## Co3Ru3Al5Ge [Cmm2]
r2SCAN meta-GGA results
density of states within about 0.4 eV of the Fermi level: 0.442 states/eV per atom

## HfTa3Zn8 [P3m1]
DFT-LDA results
density of states within about 0.4 eV of the Fermi level: 0.756 states/eV per atom

## PbSi5 [Fmm2]
vdW-DF-cx results
density of states within about 0.4 eV of the Fermi level: 0.124 states/eV per atom

## SrCa3Ru2Ga2 [Cm], +2.25% shear strain between [010] and [100]
r²SCAN+SOC results
density of states within about 0.4 eV of the Fermi level: 0.640 states/eV per atom